Computed values

| Compound | Space group | Case | Theory | Remark | Result |
|---|---|---|---|---|---|
| 4H-SiC | - | C-F pair (C_Si–F_C), 4H polytype, charge +2, spin 1/2, on the hexagonal site of Si and the quasi-cubic site of C, about Cs symmetry, nucleus: C with 3 C at 1.56 to 1.57 Å, part of the defect and with the most spin | r2SCAN on HSE06 geometries | in a test radical the isotropic part was over 25% off the all-electron value | isotropic ¹³C hyperfine coupling constant 153 MHz; ¹³C anisotropic hyperfine parameter b (A∥ = a + 2b) 60.9 MHz |
| alpha-Al2O3 | R-3c | Pd on Al's site, charge 0, spin 1/2, about C1 symmetry | r2SCAN on HSE06 geometries | - | total spin population on the Al atoms 0.00 electrons; total spin population on the O atoms 0.39 electrons; total spin population on the Pd atoms 0.61 electrons |
| amorphous gallium zinc oxide with an atomic Ga:Zn ratio of 1:2 | - | O atom (bonded to 1 Ga and 3 Zn; 2.95 Å from the defect) at interstitial H (charge +1; as a hydroxyl; nearest metals Ga at 2.4 Å, Zn at 2.5 Å, Zn at 2.5 Å, Zn at 2.7 Å and Zn at 2.7 Å) | r2SCAN meta-GGA | not checked against measurements; a learned potential made the glass; includes a lasting rearrangement of the glass; without the cell's charged background, about 0.2 eV higher per unit of positive charge; with the core hole its sign may differ | ΔEB(O 1s, initial state) with respect to the pristine-film O average 0.48 eV; initial-state chemical shift of the O 1s XPS binding energy from the same atom's defect-free value 0.05 eV |
| O-vacancy defect near the interface between Al₂O₃ and Al₀.₂₅Ga₀.₇₅N(0001) | - | 4.8 Å into the amorphous Al2O3 from interface 1, the Ga face, (0001), of Al0.25Ga0.75N against Al2O3, total charge +2, reaction: H in the O vacancy + H on a nearby anion → the vacancy + H2 | HSE06 + transition-state theory with a kT/h prefactor | one path at one site in one model; not checked against measurements | decadic logarithm of the forward rate constant in 1/s, corrected for zero-point energy, at 125 °C -0.8; decadic logarithm of the forward rate constant in 1/s, corrected for zero-point energy, at 400 °C 5.1; log10 k_−1 (k_−1 in s⁻¹, reverse step, ZPE-corrected) at 125 °C 9.3; log10 k_−1 (k_−1 in s⁻¹, reverse step, ZPE-corrected) at 400 °C 11.0 |
| β-Si3N4 | P63/m | Pd on Si's site, charge 0, spin 1, about C1 symmetry, nucleus: Si with 4 N at 1.68 to 1.74 Å, 3.07 Å from the atom with the most spin | HSE06 hybrid DFT | the ground state is unsure | local spin population from Voronoi analysis 0.011 electrons; Ns↑ − Ns↓ in the atom's PAW sphere -0.001 electrons; d-orbital spin population in the atom's PAW sphere 0.007 electrons |
| cleavage of adsorbed SiI₃ into adsorbed SiI₂ and one I adatom on the Si-terminated (021) face of TiSi₂ in the C49 structure (lattice constants ordered a < c < b) | - | - | r2SCAN+rVV10//rev-vdW-DF2 | the same calculation in rev-vdW-DF2 missed its lab check; the surface itself rearranges; an adsorbate has partly split; DFT didn't follow the whole path; the saddle is mainly another motion than the bond's breaking | activation energy from the adsorbed reactant 0.29 eV |
| hexagonal Os | P6₃/mmc | fully relaxed (0001)[2-1-10] shear deformation | r2SCAN meta-GGA | - | stiffness of the softest long-wavelength acoustic mode at a shear strain of 7% 206.6 GPa |
| HfZrO4 | Pc | Al on Hf's site next to interstitial H, polar orthorhombic phase, Hf and Zr in alternate (001) planes, charge -1, spin 1/2, about C1 symmetry, nucleus: Zr with 7 O at 2.07 to 2.25 Å, 3.54 Å from the atom with the most spin | HSE06 hybrid DFT | not checked against measurements; this charge is never the stable one | CQ(⁹¹Zr) -25.5 MHz; quadrupole asymmetry parameter 0.34 |
| amorphous 1:3:2 indium-gallium-zinc oxide | - | O atom (bonded to 2 Ga and 1 Zn; 3.14 Å from the defect) at an O vacancy (charge +2; the missing O was bonded to 3 Ga; nearest metals Ga at 1.9 Å, Ga at 2.1 Å, Ga at 2.4 Å, Ga at 3.3 Å and Ga at 3.3 Å) | r2SCAN meta-GGA | such values missed their lab check; a learned potential made the glass; includes a lasting rearrangement of the glass | ¹⁷O quadrupole coupling C_Q (eQV_zz/h) 5.53 MHz; η (EFG) 0.77 |
| gaseous Cr(CO)5(PF3) | - | name: pentacarbonyl(trifluorophosphine)chromium | binary-encounter-Bethe (BEB) theory on G0W0 levels//ωB97X-D3(BJ) | not checked against measurements | Maxwellian electron-impact ionization rate coefficient at Te = 2 eV 5.1e-16 m³/s; Maxwellian electron-impact ionization rate coefficient at Te = 3 eV 3.5e-15 m³/s; Maxwellian electron-impact ionization rate coefficient at Te = 5 eV 2.2e-14 m³/s; Maxwellian electron-impact ionization rate coefficient at Te = 10 eV 1.3e-13 m³/s |
| hexagonal La₂O₃ | - | Ge-Si pair (Ge_La–Si_La), charge -1, spin 1/2, about C1 symmetry, nucleus: O with 1 Ge at 1.91 Å and 3 La at 2.42 to 2.50 Å, 1.91 Å from the atom with the most spin | DD-PBE0 on HSE06 geometries | this charge is never the stable one | isotropic ¹⁷O HFCC -4.17 MHz; A_dip(¹⁷O) (A∥ = A_iso + 2A_dip) -7.67 MHz; CQ(¹⁷O) -3.04 MHz; local spin population from Voronoi analysis 0.057 electrons |
| the gas-phase insertion WF6 + GeH2 → W(GeH2F)F5 | - | - | CCSD(T)//ωB97X-D3(BJ) (ωB97X-V for some structures) | the same calculation in ωB97M-V missed its lab check on activation energies; its basis overbinds saddles with such heavy atoms, so the barrier is probably too low | H(TS) − ΣH(isolated starting reactants) at 298 K for step 2 of 2 on the singlet path -56.2 kJ mol⁻¹ |
| monoclinic HfO₂ | P2₁/c | Al-In pair (Al_Hf–In_Hf), charge -2, atom: In with 7 O at 2.11 to 2.54 Å, part of the defect | r2SCAN meta-GGA | - | net Bader charge on In in the ground state 1.99 e |
| Al(111) (clean) | - | band of the antisymmetric C-H stretch of CH3 bonded to Si (6 modes per cell) at the reacting site before the step SiMe3* → SiMe2* + Me* (earlier: SiMe3(NMe2) dissociates at its bond to NMe2), 1.1 nm² surface cell | r2SCAN+rVV10 | not checked against measurements | infrared intensity per cell for polarization perpendicular to the surface 28 km/mol |
| amorphous 5:1:3 indium-gallium-zinc oxide | - | Zn atom (bonded to 4 O; 2.34 Å from the defect) at interstitial H (charge -1; as a hydroxyl; nearest metals Zn at 2.3 Å, Zn at 2.4 Å, In at 2.5 Å, Zn at 2.7 Å and Ga at 2.8 Å) | LAK on r2SCAN geometries | such values missed their lab check; a learned potential made the glass; the structure isn't a minimum in HSE06; it may ionize in a larger cell; metals trap two of the electrons, and in HSE06 such forms are almost never as stable as charge +1; includes a lasting rearrangement of the glass | ⁶⁷Zn quadrupole coupling C_Q (eQV_zz/h) 21.0 MHz |
| 2H-CdSe (P6₃mc) with I substituting for 1.39% of the Se, 2.4×10²⁰ cm⁻³ | - | periodic doping with neutral atoms, cell held at the pristine r2SCAN+rVV10 size and shape | r2SCAN meta-GGA | not checked against measurements | spin-orbit correction to the Fermi energy measured from the conduction band minimum of the undoped host with rigid bands at the same electron density 0.003 eV |